Relaxed structures from a DFT study of Ge on P's site at the In core of the 90° Shockley partial in InP (F-43m)

They can include metastable forms and reference structures, such as a clean host or a free molecule. Learned potentials proposed many of the starting structures, and made any amorphous part.

The defect in the dipole's cell (GeIn288P287, charge +3), relaxed in r2SCAN:
576
Lattice="20.4103 -20.5032 0.021 22.9027 20.5032 -0.0398 0 0 16.707" pbc="T T T"
In 25.911 -13.214 0.012
P 11.419 -10.694 0.011
P 18.675 -10.678 0.007
P 25.883 -10.666 0.008
In 21.088 -9.824 0.008
In 28.276 -9.805 0.011
P 21.13 -7.264 0.014
P 28.299 -7.255 0.014
In 16.317 -6.396 0.013
In 23.539 -6.401 0.012
In 30.697 -6.412 0.032
P 30.776 -3.85 0.015
P 37.697 -3.915 -0.002
P 16.443 -3.829 0.03
P 23.678 -3.84 0.012
In 18.899 -2.987 0.023
In 26.085 -2.958 0.002
P 19.261 -0.442 0.049
In 21.697 0.438 0.009
P 36.892 2.934 -0.014
P 22.048 2.982 0.009
P 15.024 3.125 0.012
In 17.405 3.927 0.018
In 24.474 3.857 -0.002
P 31.883 6.343 0.034
P 24.59 6.412 0
P 17.447 6.463 0.019
In 27.013 7.25 0.001
In 34.309 7.225 -0.016
In 12.671 7.317 -0.009
In 19.844 7.296 0.005
P 12.653 9.843 -0.003
P 19.843 9.843 0.009
P 27.047 9.812 -0.01
In 15.053 10.664 0.043
In 22.24 10.696 -0.009
In 29.468 10.653 0.001
P 29.436 13.222 -0.029
P 22.183 13.253 -0.02
In 17.398 14.044 -0.001
In 24.586 14.095 -0.032
In 31.866 3.765 0.11
P 15.008 13.205 0.096
In 14.526 0.626 0.209
In 33.182 -3.075 0.291
P 33.936 -0.606 0.898
In 12.028 0.699 1.456
P 36.011 -0.622 1.733
P 12.697 -3.727 2.018
P 30.035 -0.495 2.011
In 25.352 0.441 2.004
In 40.881 0.449 2.015
P 11.467 3.141 2.003
In 13.822 4.042 2.041
P 20.849 16.651 2.049
In 23.235 17.512 2.033
P 22.895 20.064 2.005
P 17.65 -17.507 2.076
In 20.058 -16.649 2.077
P 19.925 -14.097 2.084
P 27.114 -14.089 2.086
In 15.032 -13.276 2.091
In 22.327 -13.241 2.086
P 15.035 -10.695 2.092
P 22.289 -10.687 2.091
P 29.453 -10.657 2.099
In 31.86 -9.864 2.103
In 10.211 -9.812 2.103
In 17.46 -9.828 2.097
In 24.686 -9.822 2.095
P 17.506 -7.258 2.109
P 24.717 -7.269 2.096
P 31.842 -7.334 2.103
P 10.224 -7.226 2.087
In 19.935 -6.409 2.104
In 27.112 -6.413 2.096
In 12.654 -6.322 2.055
P 5.201 -3.856 2.075
P 27.215 -3.858 2.086
P 20.075 -3.846 2.116
In 36.514 -3.132 2.101
In 7.62 -3.004 2.084
In 15.218 -2.953 2.103
In 22.505 -2.975 2.096
In 29.612 -3.033 2.1
P 7.247 -0.444 2.11
P 22.898 -0.432 2.078
In 4.793 0.427 2.079
P 4.442 2.972 2.058
P 18.481 2.981 2.114
P 25.692 2.984 2.072
In 35.55 3.709 2.073
In 28.153 3.811 2.075
In 6.811 3.869 2.063
In 20.889 3.852 2.103
P 35.512 6.304 2.061
P 20.995 6.407 2.097
P 28.234 6.376 2.082
P 13.86 6.553 2.094
In 30.671 7.211 2.126
In 9.073 7.315 2.071
In 16.274 7.313 2.106
In 23.399 7.272 2.09
P 16.256 9.848 2.126
P 23.427 9.83 2.083
P 30.699 9.792 2.088
In 18.651 10.687 2.1
In 25.838 10.676 2.076
P 18.592 13.234 2.096
P 25.797 13.239 2.06
In 20.979 14.095 2.073
In 28.211 14.08 2.059
In 34.225 -6.516 2.231
P 15.721 -0.425 2.217
In 18.156 0.434 2.17
P 33.035 2.878 2.249
P 34.163 -3.982 2.415
In 32.343 0.414 2.648
Ge 11.385 -0.352 3.832
P 39.586 -0.432 4.03
In 28.808 0.424 4.044
In 37.097 0.429 3.979
In 11.411 -2.954 4.133
P 3.585 -0.466 4.124
P 26.416 -0.44 4.141
In 1.169 0.435 4.124
In 8.625 0.496 4.077
P 8.015 3.001 4.134
P 36.865 2.969 4.141
In 39.304 3.838 4.117
In 10.341 3.97 4.121
P 29.457 13.239 4.145
In 24.576 14.082 4.149
P 24.444 16.641 4.125
In 19.645 17.532 4.124
P 21.261 -17.52 4.163
In 23.653 -16.658 4.163
P 16.284 -14.106 4.173
P 23.523 -14.109 4.172
In 18.702 -13.248 4.171
In 25.91 -13.245 4.172
P 11.419 -10.706 4.186
P 18.677 -10.687 4.178
P 25.86 -10.699 4.181
In 13.829 -9.792 4.172
In 21.09 -9.833 4.179
In 28.246 -9.845 4.185
P 21.132 -7.274 4.185
P 28.243 -7.312 4.187
P 13.853 -7.203 4.162
In 30.656 -6.574 4.197
In 8.973 -6.381 4.174
In 16.299 -6.379 4.195
In 23.539 -6.408 4.183
P 30.633 -4.056 4.173
P 23.671 -3.852 4.181
P 37.709 -3.889 4.201
P 8.942 -3.805 4.157
P 16.403 -3.807 4.213
In 3.943 -3.016 4.159
In 18.875 -2.977 4.199
In 26.077 -2.986 4.173
In 21.737 0.433 4.193
In 14.489 0.555 4.23
P 29.347 2.939 4.186
P 22.065 2.979 4.182
P 14.885 3.075 4.151
In 24.49 3.845 4.165
In 17.32 3.867 4.187
P 31.876 6.335 4.239
P 17.407 6.418 4.198
P 24.599 6.405 4.171
P 10.286 6.499 4.152
In 34.309 7.21 4.157
In 12.672 7.343 4.186
In 19.812 7.264 4.184
In 27.021 7.251 4.167
P 19.83 9.817 4.184
P 27.055 9.816 4.161
P 12.647 9.87 4.188
In 15.061 10.648 4.223
In 22.227 10.679 4.173
In 29.476 10.666 4.168
P 22.175 13.236 4.161
In 17.4 14.061 4.19
P 19.285 -0.437 4.263
In 31.847 3.758 4.332
P 15.029 13.181 4.272
In 32.919 -3.111 4.494
P 32.239 -0.627 5.131
P 30.159 -0.627 5.954
P 36.13 -0.495 6.126
P 7.249 -0.428 6.088
In 40.828 0.437 6.123
P 22.863 20.066 6.146
P 17.622 -17.515 6.248
In 20.037 -16.658 6.247
P 5.204 -3.859 6.244
P 12.684 -3.742 6.248
In 29.573 -3.119 6.247
In 7.616 -2.984 6.221
In 4.803 0.428 6.161
In 11.474 0.687 6.192
P 4.448 2.972 6.218
In 28.118 3.841 6.248
In 6.815 3.87 6.211
P 35.562 6.393 6.247
In 9.074 7.318 6.233
P 25.8 13.234 6.236
In 20.977 14.1 6.245
In 28.214 14.078 6.23
P 20.84 16.658 6.216
In 23.227 17.516 6.208
P 19.913 -14.103 6.261
P 27.117 -14.087 6.255
In 15.075 -13.23 6.263
In 22.317 -13.248 6.259
P 15.051 -10.661 6.259
P 22.28 -10.693 6.27
P 29.454 -10.651 6.272
In 10.212 -9.818 6.276
In 17.476 -9.819 6.266
In 24.678 -9.831 6.267
In 31.857 -9.841 6.302
P 17.519 -7.256 6.267
P 24.703 -7.279 6.275
P 31.843 -7.31 6.309
P 10.219 -7.232 6.263
In 19.945 -6.409 6.273
In 27.101 -6.441 6.279
In 12.649 -6.336 6.263
P 20.083 -3.851 6.274
P 27.179 -3.891 6.274
In 22.511 -2.982 6.271
In 36.509 -3.04 6.274
In 15.182 -2.925 6.298
P 22.9 -0.44 6.278
In 18.022 0.447 6.313
In 25.32 0.454 6.257
P 18.462 2.981 6.275
P 25.672 2.995 6.263
P 11.477 3.189 6.272
In 20.882 3.843 6.263
In 35.647 3.835 6.272
In 13.885 3.988 6.29
P 20.993 6.402 6.27
P 28.223 6.398 6.263
P 13.857 6.51 6.271
In 30.658 7.236 6.305
In 16.265 7.302 6.293
In 23.401 7.263 6.258
P 16.252 9.838 6.311
P 23.429 9.824 6.259
P 30.693 9.808 6.264
In 18.65 10.673 6.273
In 25.841 10.669 6.251
P 18.598 13.219 6.269
In 34.237 -6.507 6.376
P 15.493 -0.355 6.405
P 33.224 2.938 6.429
P 34.189 -3.967 6.489
In 33.846 0.464 6.817
P 10.582 -0.481 8.235
In 29.106 0.434 8.197
In 37.37 0.404 8.16
In 8.211 0.464 8.249
P 21.257 -17.522 8.329
In 23.648 -16.657 8.319
P 23.531 -14.104 8.342
In 25.911 -13.214 8.329
P 13.877 -7.231 8.337
In 8.95 -6.419 8.347
P 8.864 -3.85 8.327
P 16.442 -3.829 8.344
In 3.961 -3.007 8.33
In 11.293 -2.988 8.286
P 3.605 -0.451 8.251
P 26.611 -0.431 8.27
P 39.764 -0.449 8.26
In 1.151 0.429 8.275
In 21.701 0.439 8.341
P 36.892 2.934 8.339
P 7.971 3.01 8.312
P 29.384 2.971 8.314
In 24.475 3.858 8.348
In 39.305 3.85 8.312
In 10.29 4.013 8.348
P 10.261 6.527 8.334
In 34.309 7.226 8.341
P 27.048 9.813 8.344
In 22.241 10.696 8.347
P 29.437 13.223 8.326
P 22.183 13.253 8.336
In 24.586 14.095 8.323
P 24.456 16.656 8.299
In 19.645 17.499 8.313
P 16.288 -14.095 8.354
In 18.705 -13.239 8.352
P 11.419 -10.694 8.37
P 18.675 -10.678 8.358
P 25.883 -10.666 8.352
In 13.838 -9.811 8.354
In 21.088 -9.824 8.357
In 28.277 -9.805 8.361
P 21.13 -7.264 8.366
P 28.299 -7.255 8.368
In 16.317 -6.396 8.354
In 23.539 -6.401 8.363
In 30.697 -6.412 8.386
P 30.776 -3.85 8.37
P 37.697 -3.915 8.352
P 23.678 -3.84 8.362
In 18.899 -2.987 8.361
In 26.085 -2.958 8.353
P 19.265 -0.441 8.358
P 22.05 2.983 8.356
P 15.024 3.125 8.372
In 17.404 3.927 8.377
P 31.883 6.344 8.39
P 24.59 6.412 8.353
P 17.448 6.464 8.378
In 12.671 7.319 8.359
In 19.845 7.296 8.362
In 27.014 7.25 8.353
P 12.653 9.845 8.358
P 19.844 9.844 8.365
In 15.053 10.665 8.4
In 29.469 10.655 8.352
In 17.398 14.044 8.353
In 31.866 3.766 8.465
P 15.008 13.206 8.451
In 33.182 -3.075 8.646
In 14.539 0.625 8.612
P 33.935 -0.606 9.253
In 12.06 0.686 9.92
P 36.012 -0.621 10.088
P 12.739 -3.719 10.335
P 22.901 20.066 10.342
P 17.65 -17.508 10.426
In 20.057 -16.648 10.422
P 19.925 -14.096 10.435
P 27.095 -14.054 10.427
In 15.034 -13.276 10.445
In 22.326 -13.24 10.429
P 15.037 -10.693 10.445
P 22.288 -10.685 10.441
In 17.461 -9.826 10.447
In 24.685 -9.822 10.44
P 24.715 -7.269 10.448
P 10.232 -7.207 10.437
In 27.11 -6.41 10.447
In 12.666 -6.321 10.404
P 5.208 -3.855 10.433
P 27.212 -3.855 10.44
In 7.637 -3.03 10.443
In 15.269 -2.957 10.436
In 22.505 -2.972 10.445
P 7.146 -0.475 10.355
P 30.032 -0.493 10.365
P 22.898 -0.428 10.419
In 4.683 0.426 10.369
In 25.352 0.444 10.352
In 40.885 0.449 10.363
P 4.411 2.976 10.402
P 25.694 2.987 10.423
P 11.472 3.119 10.383
In 35.551 3.709 10.428
In 28.155 3.815 10.428
In 6.756 3.917 10.353
In 13.841 4.016 10.424
P 35.514 6.304 10.417
P 28.237 6.382 10.435
In 9.065 7.323 10.421
In 23.406 7.276 10.445
P 23.432 9.834 10.438
P 30.703 9.802 10.442
In 25.843 10.679 10.431
P 25.802 13.242 10.416
In 20.978 14.095 10.427
In 28.216 14.082 10.415
P 20.847 16.651 10.403
In 23.232 17.513 10.386
P 29.449 -10.651 10.455
In 31.858 -9.861 10.46
In 10.214 -9.8 10.459
P 17.506 -7.253 10.455
P 31.841 -7.333 10.459
In 19.935 -6.406 10.454
P 20.073 -3.841 10.459
In 36.514 -3.132 10.455
In 29.61 -3.032 10.453
P 15.835 -0.45 10.529
In 18.231 0.437 10.502
P 18.501 2.987 10.464
In 20.902 3.858 10.456
P 21.002 6.412 10.452
P 13.857 6.531 10.457
In 30.674 7.218 10.481
In 16.27 7.305 10.466
P 16.253 9.841 10.482
In 18.648 10.683 10.455
P 18.591 13.232 10.45
In 34.224 -6.516 10.586
P 33.036 2.878 10.603
P 34.163 -3.982 10.77
In 32.341 0.415 11.002
P 12.11 -0.379 12.317
In 37.103 0.429 12.333
P 39.594 -0.43 12.384
In 28.804 0.426 12.398
In 7.836 0.667 12.445
P 21.246 -17.522 12.516
In 23.63 -16.649 12.514
P 16.288 -14.106 12.526
P 23.511 -14.103 12.525
In 18.705 -13.245 12.524
In 25.892 -13.232 12.524
P 11.422 -10.7 12.539
P 18.678 -10.684 12.532
P 25.854 -10.69 12.534
In 13.833 -9.79 12.526
In 21.091 -9.83 12.532
In 28.241 -9.838 12.537
P 21.13 -7.27 12.539
P 28.24 -7.306 12.54
P 13.86 -7.199 12.514
In 16.309 -6.379 12.548
In 23.538 -6.407 12.536
In 9.021 -6.315 12.527
P 30.631 -4.053 12.527
P 23.666 -3.848 12.535
P 9.048 -3.694 12.508
In 3.941 -3.017 12.512
In 26.073 -2.983 12.527
In 11.586 -2.92 12.48
P 3.567 -0.463 12.473
P 26.41 -0.436 12.495
In 1.148 0.433 12.476
In 21.763 0.436 12.547
P 29.347 2.942 12.54
P 14.914 2.996 12.502
P 22.079 2.984 12.535
P 36.869 2.97 12.494
P 7.944 3.146 12.487
In 39.308 3.838 12.47
In 17.325 3.85 12.541
In 24.5 3.853 12.518
In 10.354 3.965 12.47
P 24.611 6.414 12.524
P 10.264 6.492 12.505
In 34.311 7.214 12.51
In 12.661 7.33 12.54
In 19.812 7.26 12.538
In 27.032 7.266 12.521
P 19.83 9.814 12.538
P 27.074 9.836 12.515
P 12.64 9.858 12.542
In 22.227 10.678 12.526
In 29.496 10.698 12.522
P 22.175 13.236 12.514
P 29.498 13.284 12.499
In 17.397 14.058 12.544
In 24.576 14.083 12.502
P 24.442 16.642 12.479
In 19.643 17.532 12.478
In 30.653 -6.57 12.551
P 37.708 -3.891 12.555
P 16.42 -3.809 12.566
In 18.891 -2.973 12.552
P 19.321 -0.436 12.616
In 14.637 0.436 12.58
P 31.878 6.339 12.593
P 17.41 6.405 12.551
In 15.055 10.641 12.576
P 15.026 13.175 12.626
In 31.847 3.761 12.685
In 32.918 -3.11 12.848
P 32.237 -0.626 13.485
P 30.157 -0.626 14.307
In 11.379 0.676 14.442
P 36.131 -0.495 14.478
In 40.832 0.437 14.482
P 22.871 20.069 14.515
P 17.623 -17.515 14.604
In 20.037 -16.657 14.608
P 19.913 -14.102 14.617
P 27.096 -14.051 14.619
In 15.077 -13.23 14.616
In 22.316 -13.247 14.621
P 15.054 -10.661 14.612
P 22.279 -10.692 14.625
P 29.449 -10.643 14.623
In 10.216 -9.807 14.626
In 17.478 -9.816 14.622
In 24.677 -9.832 14.628
P 17.519 -7.252 14.628
P 24.701 -7.279 14.63
P 10.229 -7.214 14.618
In 19.945 -6.406 14.63
In 27.099 -6.439 14.634
In 12.664 -6.337 14.622
P 5.213 -3.856 14.593
P 27.176 -3.888 14.627
P 20.082 -3.846 14.636
P 12.73 -3.737 14.633
In 29.571 -3.118 14.601
In 7.638 -3.018 14.57
In 22.511 -2.979 14.629
In 36.508 -3.04 14.627
P 7.137 -0.462 14.552
P 22.899 -0.437 14.647
In 4.684 0.431 14.57
In 25.32 0.456 14.617
P 4.412 2.98 14.579
P 18.479 2.982 14.63
P 25.674 2.997 14.62
P 11.47 3.159 14.6
In 20.893 3.846 14.617
In 28.119 3.844 14.603
In 35.649 3.835 14.624
In 6.756 3.92 14.621
In 13.902 3.946 14.614
P 20.999 6.404 14.623
P 28.226 6.403 14.617
P 35.565 6.393 14.599
P 13.849 6.476 14.615
In 9.064 7.329 14.587
In 16.256 7.288 14.64
In 23.406 7.267 14.611
P 23.434 9.827 14.611
P 30.698 9.818 14.617
In 18.645 10.667 14.625
In 25.846 10.672 14.603
P 18.595 13.214 14.621
P 25.804 13.237 14.588
In 20.975 14.099 14.598
In 28.218 14.079 14.582
P 20.838 16.657 14.569
In 23.224 17.517 14.562
In 31.854 -9.839 14.653
P 31.842 -7.308 14.661
In 34.236 -6.507 14.728
In 15.234 -2.928 14.673
In 18.083 0.444 14.682
In 30.66 7.243 14.658
P 16.247 9.826 14.663
P 34.189 -3.967 14.841
P 15.597 -0.374 14.785
P 33.225 2.939 14.781
In 33.847 0.465 15.168
P 10.543 -0.503 16.464
In 37.371 0.404 16.513
P 26.612 -0.431 16.628
P 39.764 -0.449 16.616
In 29.107 0.434 16.551
P 24.457 16.656 16.648
P 21.256 -17.522 16.692
In 23.647 -16.657 16.705
P 16.288 -14.095 16.709
P 23.53 -14.103 16.705
In 18.705 -13.239 16.709
In 13.838 -9.812 16.708
P 13.878 -7.233 16.698
In 8.949 -6.424 16.708
P 8.865 -3.855 16.687
In 3.961 -3.007 16.687
In 11.296 -3.001 16.654
P 3.607 -0.45 16.689
In 1.152 0.429 16.658
In 8.198 0.472 16.669
P 7.966 3.015 16.662
P 29.384 2.971 16.668
In 39.305 3.85 16.668
In 10.284 4.018 16.684
P 10.26 6.531 16.673
In 19.645 17.499 16.667
